Calculated properties

[r²SCAN] Rb₂SiSe₃ (P1̄, no. 2): mass density = 3.554 g/cm^3, mean nearest-neighbor separation = 2.652 Å, a-axis length = 7.154 Å, lattice parameter b = 7.758 Å, lattice parameter c = 8.988 Å, average distance from Rb to its 8 nearest neighbors = 3.687 Å
[r²SCAN] Mg₃Ni₅PdSb₃ (Imm2, no. 44): mass density = 7.850 g/cm^3, mean nearest-neighbor separation = 2.631 Å, a-axis length = 4.355 Å, lattice parameter b = 13.06 Å, lattice parameter c = 6.233 Å, average distance from Pd to its 8 nearest neighbors = 2.720 Å